DFT-HSE06 run on monoclinic HfO2 (P21/c), F on O's site next to In on Hf's site, charge +1, spin 1/2, on the O site with 3 Hf at a mean 2.08 Å, about C1 symmetry, nucleus: O with 2 Hf at 2.14 to 2.26 Å and 1 In at 2.20 Å, with the most spin finished: oxygen-17 hyperfine interaction tensor eigenvalue closest to zero = 75.9 MHz, intermediate-magnitude principal value of the ¹⁷O hyperfine tensor = 77.1 MHz, oxygen-17 hyperfine interaction tensor eigenvalue farthest from zero = -295 MHz, core-polarization contribution to the ¹⁷O isotropic hyperfine coupling constant = 105 MHz